crystal	space group	case	theory	remark	result
aqueous conversion of [Hg(C2O4)(OH)(H2O)]⁻ (distorted seesaw, singlet, ligand bound by 2 carboxyl O) to [Hg(C2O4)(OH)]⁻ (T-shaped, singlet, ligand bound by 2 carboxyl O)	-	balanced by liquid water; ligand, in any protonation state: oxalate	PBE0-D3(BJ)/SMD//B3LYP-D4 with no outer waters	not checked against measurements	standard Gibbs energy change at 25 °C -8.3 kJ/mol
the reaction Rh(hfac)(CO)2* → Rh(CO)2* + hfac* on Rh(111) precovered with 5.7 NH per nm²	-	1.57 nm² cell, hfac: hexafluoroacetylacetonate	rev-vdW-DF2	this method missed its lab check on clean surfaces' barriers; the barrier may be too high, as the path starts above the reactants' lowest state	activation barrier from the adsorbed reactant 2.50 eV; energy of the transition state relative to the gas-phase reactant -0.26 eV; energy of the transition state less that on the clean surface, both relative to the gas 2.26 eV
a bilayer of GaSe-type Ga2SeTe (Te-Ga-Ga-Se from the bottom) on GaSe-type Ga2SeTe (Se-Ga-Ga-Te from the bottom) in AbbA BaaB stacking	-	sites lettered from the bottom, anions in capitals	optB86b-vdW	not checked against measurements; sensitive to the choice of valence shells	interlayer spacing between the facing atomic planes 3.466 Å
gaseous GaMe3(NCMe)	-	name: (acetonitrile)trimethylgallium	binary-encounter-Bethe (BEB) theory on G0W0 levels//ωB97X-D3(BJ)	not checked against measurements	electron-impact ionization rate coefficient (Maxwellian electrons, kT = 2 eV) 6.4e-16 m³/s; electron-impact ionization rate coefficient (Maxwellian electrons, kT = 3 eV) 4.7e-15 m³/s; electron-impact ionization rate coefficient (Maxwellian electrons, kT = 5 eV) 2.9e-14 m³/s; electron-impact ionization rate coefficient (Maxwellian electrons, kT = 10 eV) 1.4e-13 m³/s
hydroxylated monoclinic HfO2(-111) slab carrying 2.3 bridging and 2.3 terminal OH groups per square nanometer	-	band of the bend of OH bonded to two Hf (mixed with the motion of the slab's own bonds; the 5th highest in wavenumber of 5 such; one mode per cell) at the reacting site before the step O-H* + RuCp2 → O-Ru(C5H5)* + CpH, cell area 1.3 nm²	PBEsol	not checked against measurements; rough, from few k-points	infrared intensity (per cell, summed over both in-plane directions) 85 km/mol
amorphous Sc2O3	-	one He atom, at one cell's lowest site, centred 2.08 Å from the nearest atom of the undisturbed glass, closest contact He to O 2.51 Å	r2SCAN+rVV10	not checked against measurements; a learned potential made the glass; bonds of the glass change	solution energy (from the free gas, negative if bound) 0.26 eV; zero-point correction to the solution energy 0.05 eV
alpha-aluminium oxide	#167	O_i–O_i complex, charge +2, C1 symmetry, local vibrational mode: the highest of 2, mainly a stretch of O-O	r²SCAN	its lab check passed, but had no case like this	harmonic wavenumber 1153 cm-1; harmonic wavenumber (¹⁸O in place of ¹⁶O at both of the defect's O) 1122 cm-1; harmonic wavenumber (¹⁸O in place of ¹⁶O at an O 1.34 Å from the defect's O) 1121 cm-1
1L GaInSe3 (α-In2Se3 prototype, bottom→top Se-Ga-Se-In-Se)	-	polarization-flipped form, relaxed in-plane lattice, relative to polar (tetrahedral site at bottom)	LDA	not checked against measurements	energy relative to the polar form 347.44 meV per 5-atom cell
the first intermediate in the aqueous cleavage of the In-As bond of InCl2(H2O)-AsH2 (a cluster model of InAs) by H3PO4	-	3 further explicit waters, etchant at 1 mol/L, a path on which the metal first binds the new group; at this point: with the bond whole and a new group other than water on the metal	ωB97M-V/SMD//B3LYP-D4	-	intrinsic atomic orbital charge on the leaving As -0.10 e
Ni3Si	Pm-3m	In on Ni's site	optB86b-vdW on r2SCAN geometries	not checked against measurements	solution energy (against bulk In and bulk Ni) 1.86 eV
TaSi2	P6222	free-standing 0.87 nm thick (0001) film, 4 atomic layers	r²SCAN	-	density of states at the Fermi level 0.608 states/(eV atom)
In at the (11-21)[1-100] symmetric tilt grain boundary in hcp Ru	-	one solute atom per 0.84 nm²	r²SCAN	not checked against measurements; the host has moments that may be an artifact	free-surface segregation energy from a substitutional site in bulk Ru (negative if bound) (solute left where the cleavage finds it) -2.43 eV
reaction H2* → 2 H* on Si-terminated IrSi(011) (axes b < a < c) precovered with 15.3 Si per nm²	-	surface cell area 1.57 nm²	optB88-vdW//rev-vdW-DF2	the same calculation in rev-vdW-DF2 missed its lab check on clean surfaces' barriers; the layer is metastable	energy of the transition state relative to the gas-phase reactant 0.50 eV
Zn2SnO4 (P4122), with 6.25% of Zn replaced by Ce (1.5 × 10^21 cm^-3)	-	neutral dopant in a periodic supercell, site coordinated by 4 O, undoped r2SCAN lattice parameters, site symmetry 2, without SOC	HSE06 on r2SCAN geometries	not checked against measurements	Fermi level above the conduction band edge (undoped host with as many electrons in rigid bands) 1.385 eV; density of states at the Fermi level (undoped host with as many electrons in rigid bands) 2.2e+21 per eV per cm³
layered hexagonal phase of AlN containing beryllium at 25% and titanium at 25% of the cation sites, constrained to stay flat	-	fully relaxed, single Al24Be12Ti12N48 SQS	HSE06 on r2SCAN+rVV10 geometries	this method missed its lab check	theoretical band gap (counting any defect levels) 1.23 eV
β-gallia	#12	Cl_O–Ca_Ga complex, charge +2, spin 1, on the Ga site with 4 O at a mean 1.84 Å and the O site with 3 Ga at a mean 1.91 Å, about C1 symmetry, nucleus: Ga with 6 O at 1.90 to 2.20 Å, 2.0 Å from the atom with the most spin	HSE06	the isotropic part lacks core polarization	principal ⁶⁹Ga hyperfine value (smallest in size) -25.1 MHz; principal ⁶⁹Ga hyperfine value (middle in size) -25.2 MHz; principal ⁶⁹Ga hyperfine value (largest in size) -26.2 MHz
a-InGaZnO4 with 6.9 surface OH sites per nm²	-	band of the O-H stretch of OH bonded to two Zn (one mode per cell) at the reacting site before the step O-H* + SiH3(NiPr2) → O-SiH3* + HNiPr2, cell area 1.2 nm²	r2SCAN+rVV10	such values missed their lab check in r2SCAN+rVV10; one small patch, and a learned potential made the glass	harmonic wavenumber 3762 cm-1; anharmonic wavenumber (Morse estimate) 3573 cm-1; harmonic wavenumber with D in place of H 2739 cm-1
surface step Al(C2H5)Cl2* → AlCl2* + C2H5* on aluminum/copper-terminated η2-CuAl(001), cell axes b < c < a	-	-	rev-vdW-DF2	-	Al-C distance in the transition state (breaking bond) 2.63 Å; magnitude of the transition state's imaginary frequency (rigid slab) 64 cm-1; net Bader charge on the adsorbate in the transition state -0.52 e; zero-point correction to the forward barrier -0.03 eV
wurtzite Al0.67Sc0.33N(0001) capacitor with short-circuited Pt(111) electrodes	-	8 cation planes thick, ordered alloy with zigzag chains of the rarer cation, fcc Pt strained to fit the film, single domain, with In in place of all the outermost cations at its top interface, polarized toward the top interface	HSE06 band edges on the r2SCAN+rVV10 line-up	this method missed its lab check; a band edge is near the Fermi level in r2SCAN+rVV10, so carriers may spill into the film	electron barrier (interface that the polarization points away from) 2.34 eV; electron barrier (interface that the polarization points toward) 3.70 eV; hole barrier (interface that the polarization points away from) 2.01 eV; hole barrier (interface that the polarization points toward) 0.65 eV
Mg and Si co-doped wurtzite Al0.67Sc0.33N (2.08% and 2.08% of cation sites, respectively)	-	zero stress, one Al30Sc16SiMgN48 special quasirandom structure (SQS), single-domain	LDA	the same calculation in r2SCAN+rVV10 missed its lab check	piezoelectric constant d33 32.8 pm/V; piezoelectric constant d31 -11.6 pm/V; piezoelectric constant d15 -2.6 pm/V; piezoelectric constant d33,f of a clamped film (along c) 15.27 pm/V
orthorhombic (Pca2_1) ZrO2(001) ferroelectric capacitor with O-terminated RuO2(100) electrodes at zero bias	-	8 cation planes thick, rutile RuO2 strained to fit the film, abrupt single-domain model, polarization counted from cubic fluorite, polarized from bottom to top, with one O moved from the film's outermost layer into the electrode at the top interface, one per 80 Å², neutral cell	LDA on r2SCAN+rVV10 geometries	the same calculation in r2SCAN+rVV10 missed its lab check; an electrode reconstructed; an energy is sensitive to spin; the film's middle turned into the tetragonal phase	energy to move that O into the electrode 4.29 eV
(0001)-oriented wurtzite Al0.67Sc0.33N sandwiched between bottom Mo(110) and top Al(111) in short circuit	-	8 cation planes thick, ordered alloy with zigzag chains of the rarer cation, bcc Mo and fcc Al strained to fit the film, abrupt single-domain model, polarized away from the top interface, planes counted from the interface that the polarization points away from	r2SCAN+rVV10	not checked against measurements; an electrode reconstructed	out-of-plane polar cation-anion offset in cation plane 1 0.50 Å; out-of-plane polar cation-anion offset in cation plane 2 0.52 Å; out-of-plane polar cation-anion offset in cation plane 3 0.53 Å; out-of-plane polar cation-anion offset in cation plane 4 0.52 Å; out-of-plane polar cation-anion offset in cation plane 5 0.52 Å; out-of-plane polar cation-anion offset in cation plane 6 0.52 Å
α-AlF3(01-12) at its sixfold site	-	ligand transfer F* + Ga(NMe2)3 → NMe2* + GaF(NMe2)2, which hands NMe2 to a top Al atom (originally bonded to 6 F), 1.92 nm² cell	HSE06-D3(BJ)//r2SCAN+rVV10	r2SCAN+rVV10 missed its lab check on barriers; the saddle may be that of another motion	activation barrier (from the adsorbed state) 1.86 eV; transition-state energy (relative to the separated reactants) -1.29 eV; reverse barrier (from the adsorbed products) 0.75 eV; overall barrier (largest rise from any state to a later one, desorption included) 3.74 eV
layered hexagonal phase of GaN containing lithium at 8.33% and silicon at 16.7% of the cation sites, constrained to stay flat	-	fully relaxed, single Ga36Si8Li4N48 SQS	HSE06 on r2SCAN+rVV10 geometries	not checked against measurements	energy relative to the wurtzite phase 479.1 meV per formula unit
polar Pca2_1 Hf0.5Zr0.5O2(001) slab between the (110) faces of two molybdenum electrodes shorted together	-	8 cation planes thick, ordered alloy, bcc Mo strained to fit the film, abrupt single-domain model, polarization counted from cubic fluorite, with Hf in place of all the outermost cations at its top interface, at the bottom electrode	LDA on r2SCAN+rVV10 geometries	the same calculation in r2SCAN+rVV10 missed its lab check; includes any change in the interface's bonding	change in the electron barrier on polarization switching (pointing away from the electrode minus toward it) -0.06 eV
β-Si3N4 (10-10) slab, initially bare and then modified by exchanging 2 N for 3 O (6.0 per nm²)	-	recoil ejection of SiO from the surface, collective kick of the SiO unit (shared ligands in) along the surface normal, outward, 3 Si–O and 1 O–Si bonds to the surface, Si at −2.42 Å relative to the highest atom, 1.32 nm² cell, 0 K, one 29.02 eV trajectory	r2SCAN molecular dynamics	-	force pulling the SiO back (at 47.76 fs) 4.07 eV/Å; force pulling the SiO back (at 63.71 fs) 3.16 eV/Å; force pulling the SiO back (at 87.63 fs) 0.86 eV/Å; force pulling the SiO back (at 124.79 fs) 0.13 eV/Å
Pca2_1 Hf0.5Zr0.5O2 (010) slab in vacuum (5 cation layers)	-	bare faces, alternately stacked Hf and Zr planes, polar direction parallel to c	r2SCAN+rVV10	not checked against measurements; it may have no barrier to the lower form; only metastable	polar displacement of the cations relative to the anions in the film's middle (out-of-plane magnitude) 0.007 Å
Si(100)-(2×1) surface made up of H–Si–Si–OH dimers with all OH groups on one side of the row	-	band of the Mo-Cl stretch of Cl bonded to Mo (mixed with the skeletal bend at Mo bonded to Cl and three O; one mode per cell) at the reacting site before the step O-H* + O-MoO2Cl* → (O)2MoO2* + HCl (earlier: MoO2Cl2 binds at O-H and loses Cl as HCl), cell area 1.2 nm²	rev-vdW-DF2	not checked against measurements	infrared intensity (per cell, field normal to the surface) 22 km/mol
outward diffusion of F at the Al-terminated θ-CuAl2(001) surface	-	1.4 F atoms/nm², from its most stable site up to 2.15 Å deep to that on the surface	BEEF-vdW on rescaled rev-vdW-DF2 geometries	not checked against measurements	overall barrier (without zero-point energy) 0.63 eV
a-SiO2 with 4.1 surface OH sites per nm²	-	band of the bend of OH bonded to Si (mixed with the motion of the slab's own bonds; the higher in wavenumber of 2 such; one mode per cell) at the reacting site before the step O-H* + SiHCl3 → O-SiHCl2* + HCl, cell area 1.5 nm²	PBEsol	not checked against measurements; one small patch, and a learned potential made the glass; less sure, as it couples to atoms that were held	infrared intensity (per cell, field normal to the surface) 76 km/mol
amorphous In-Ga-Zn-O (In:Ga:Zn = 3:1:2)	-	O atom (neighbours Zn at 1.89 Å (which has 4 O), Zn at 1.91 Å (5 O), In at 2.10 Å (6 O); 3.59 Å from the defect) at an O vacancy with one H 3.3 Å away (charge -1; as H on metal; the missing O was bonded to 3 In and 1 Zn; the metals nearest to the vacant site are In at 1.7 Å, In at 2.1 Å, In at 2.5 Å, In at 2.7 Å and Zn at 3.7 Å)	r²SCAN	not checked against measurements; a learned potential made the glass; it may ionize in a larger cell; metals trap two of the electrons, and in HSE06 such forms are almost never as stable as charge +1; without the cell's charged background, about 0.2 eV higher per unit of positive charge; with the core hole its sign may differ	initial-state O 1s binding-energy shift (relative to its element's mean in the defect-free film) -0.74 eV; initial-state O 1s binding-energy shift (relative to the same atom without the defect) -0.30 eV
post-reaction complex of the ligand exchange RhF6 + TiCl4 → RhClF5 + TiCl3F in the gas phase	-	quartet spin state	r2SCAN-D4//ωB97X-D3(BJ)	not checked against measurements	enthalpy at 298 K relative to the separated reactants -146.9 kJ/mol